Simulation summary

- magnesium titanium nickel antimonide (MgTiNi2Sb2) [I-42d]: DFT-r2SCAN (remark: signs depend on the cell's orientation) piezoelectric strain tensor component d14 -2.2 pC/N, piezoelectric strain tensor component d36 -2.0 pC/N
- Mg2ScWO6 [P1]: r²SCAN+U and HSE06 (remark: signs depend on the cell's orientation) piezoelectric strain tensor component d31 0.1 pC/N, piezoelectric strain tensor component d32 -1.4 pC/N, piezoelectric strain tensor component d33 0.4 pC/N, piezoelectric strain tensor component d34 1.2 pC/N, piezoelectric strain tensor component d35 3.4 pC/N, piezoelectric strain tensor component d36 -3.2 pC/N
- CaLaCrMoO6 [Pc]: r²SCAN+U and HSE06 (remark: signs depend on the cell's orientation) piezoelectric strain tensor component d31 -0.3 pC/N, piezoelectric strain tensor component d32 -0.1 pC/N, piezoelectric strain tensor component d33 0.2 pC/N, piezoelectric strain tensor component d35 0.5 pC/N
- ZnIn2TeS3 [P1]: r²SCAN+rVV10 and r²SCAN (remark: signs depend on the cell's orientation) piezoelectric strain tensor component d21 -0.8 pC/N, piezoelectric strain tensor component d22 -1.1 pC/N, piezoelectric strain tensor component d23 1.4 pC/N, piezoelectric strain tensor component d24 4.5 pC/N, piezoelectric strain tensor component d25 7.6 pC/N, piezoelectric strain tensor component d26 -1.2 pC/N
- cesium dihydrogen phosphate [P21]: DFT-r2SCAN (remark: signs depend on the cell's orientation) piezoelectric strain tensor component d34 -7.0 pC/N, piezoelectric strain tensor component d36 -2.1 pC/N
- strontium calcium zinc arsenide (SrCaZnAs2) [Cmc21]: r²SCAN+rVV10 and r²SCAN (remark: signs depend on the cell's orientation) piezoelectric strain tensor component d15 3.3 pC/N, piezoelectric strain tensor component d24 11.9 pC/N, piezoelectric strain tensor component d31 2.7 pC/N, piezoelectric strain tensor component d32 17.7 pC/N, piezoelectric strain tensor component d33 -30.0 pC/N
- sodium calcium aluminum antimonide (Na3Ca3AlSb4) [P63mc]: r²SCAN+rVV10 and r²SCAN (remark: signs depend on the cell's orientation) piezoelectric strain tensor component d15 1.4 pC/N, piezoelectric strain tensor component d31 6.3 pC/N, piezoelectric strain tensor component d33 -14.7 pC/N
- Al10Si2O19 [Pm]: DFT-r2SCAN (remark: signs depend on the cell's orientation) piezoelectric strain tensor component d11 1.1 pC/N, piezoelectric strain tensor component d12 0.4 pC/N, piezoelectric strain tensor component d13 -1.5 pC/N, piezoelectric strain tensor component d15 0.1 pC/N, piezoelectric strain tensor component d24 -1.8 pC/N, piezoelectric strain tensor component d26 1.1 pC/N
- TaMgLaSrO6 [Pc]: DFT-r2SCAN (remark: signs depend on the cell's orientation) piezoelectric strain tensor component d11 -1.3 pC/N, piezoelectric strain tensor component d12 0.3 pC/N, piezoelectric strain tensor component d13 0.4 pC/N, piezoelectric strain tensor component d15 1.8 pC/N, piezoelectric strain tensor component d24 -2.6 pC/N, piezoelectric strain tensor component d26 -1.8 pC/N
- Lu2V2O7 [P1]: r²SCAN+U and HSE06 (remark: signs depend on the cell's orientation) piezoelectric strain tensor component d31 1.8 pC/N, piezoelectric strain tensor component d32 2.0 pC/N, piezoelectric strain tensor component d33 -4.7 pC/N, piezoelectric strain tensor component d34 6.5 pC/N, piezoelectric strain tensor component d35 7.1 pC/N, piezoelectric strain tensor component d36 -14.3 pC/N
- lithium phosphide (LiP5) [Pna21]: DFT-r2SCAN (remark: signs depend on the cell's orientation) piezoelectric strain tensor component d15 1.1 pC/N, piezoelectric strain tensor component d24 23.9 pC/N, piezoelectric strain tensor component d31 -2.8 pC/N, piezoelectric strain tensor component d32 1.2 pC/N, piezoelectric strain tensor component d33 -3.3 pC/N
- HfP2Se6 [R3]: r²SCAN+rVV10 and r²SCAN (remark: signs depend on the cell's orientation) piezoelectric strain tensor component d11 0.2 pC/N, piezoelectric strain tensor component d14 -2.6 pC/N, piezoelectric strain tensor component d15 1.4 pC/N, piezoelectric strain tensor component d22 2.0 pC/N, piezoelectric strain tensor component d31 0.1 pC/N, piezoelectric strain tensor component d33 -0.6 pC/N
- Al6Ca4O12Te [I-43m]: DFT-r2SCAN (remark: signs depend on the cell's orientation) piezoelectric strain tensor component d14 13.8 pC/N
- magnesium vanadium nitride (Mg2VN3) [Cmc21]: DFT-r2SCAN (remark: signs depend on the cell's orientation) piezoelectric strain tensor component d15 2.2 pC/N, piezoelectric strain tensor component d24 1.6 pC/N, piezoelectric strain tensor component d31 10.9 pC/N, piezoelectric strain tensor component d32 13.8 pC/N, piezoelectric strain tensor component d33 -33.2 pC/N
- 3R beta-copper(I) thiocyanate: DFT-r2SCAN (remark: signs depend on the cell's orientation) piezoelectric strain tensor component d15 3.2 pC/N, piezoelectric strain tensor component d22 2.0 pC/N, piezoelectric strain tensor component d31 -0.4 pC/N, piezoelectric strain tensor component d33 -0.2 pC/N
- calcium magnesium bismuth phosphide (CaMg2BiP) [P3m1]: r²SCAN+rVV10 and r²SCAN (remark: signs depend on the cell's orientation) piezoelectric strain tensor component d15 -2.6 pC/N, piezoelectric strain tensor component d22 1.5 pC/N, piezoelectric strain tensor component d31 -0.4 pC/N, piezoelectric strain tensor component d33 0.1 pC/N